When Ca₃Pd₂ in #71 is calculated with DFT (r2SCAN), the cell volume per atom is 26 Å³/atom. When AuSnSb₂ in #65 (at 2 GPa) is calculated with hybrid DFT (HSE06), the average vF is 10.05 10⁵ m/s. We ran N12 on Nb₄RuMo₃ in #123 and found that its DOS within ~0.2 eV of EF is 0.639 states/eV per atom. We ran PET-OMat-S (machine-learned potential) on Sr₄Zn in #221 (on the lattice of Sr4Ag) (remark: without LO-TO splitting) and found that its highest optical phonon frequency at Γ is 146 1/cm. When Ga₃In₂Bi₅ in #119 (+1.6% biaxial strain in the (100) plane) is calculated with hybrid DFT (HSE06), the calculated VBM–CBM gap is 0.0 eV. We ran DFT (r2SCAN) on ZnMoO₄ in #14 (-1.5% biaxial strain in the (001) plane) and found that its strain energy per atom is 0.426 meV atom⁻¹ and its mean in-plane stress (negative in compression) is -0.180 GPa. We ran DFT (r2SCAN) on MgZrIrTl in #216 and found that its minimum optical phonon frequency ω_min at the Γ point (imaginary modes negative) is 116.0 1/cm. We ran DFT (PBEsol) on Ti₆In₂O in #225 (remark: without LO-TO splitting) and found that its highest optical phonon frequency at Γ is 436 1/cm. We ran hybrid DFT (HSE06) on Cd2Sn2P3Sb in C2 (+4.5% biaxial strain in the (010) plane) and found that its calculated direct band gap is 0.370 eV. We ran DFT (PBEsol) on W₂RhC in #194 and found that its calculated VBM–CBM gap is 0.0 eV. We ran DFT (PBEsol) on Cs₃RbS₂ in #115 and found that its ε(0) is 7. We ran DFT (PBEsol) on GaIn₄As₃Sb₂ in #160 and found that its minimum optical phonon frequency ω_min at the Γ point (imaginary modes negative) is 26.57 1/cm. We ran DFT (PBEsol) on Ti₄NbCu₃ in #123 (remark: doubtful) and found that its unit-cell parameter c is 12.13 Å. When LaMn₂AlGaB in #99 is calculated with MS-PBEl, the calculated VBM–CBM gap is 0.0 eV. When Li₄NI in #129 is calculated with DFT (LDA) (remark: doubtful: the gap is so narrow that the bands may be inverted), the electron effective mass m* is 0.31 m_0. When AlGa₂B₂P₅ in #44 is calculated with SevenNet-0 (machine-learned potential), the polycrystalline P-wave velocity is 6.318 km s⁻¹, the polycrystalline shear wave velocity is 3.240 km s⁻¹ and the Debye temperature from elastic constants is 422.9 K.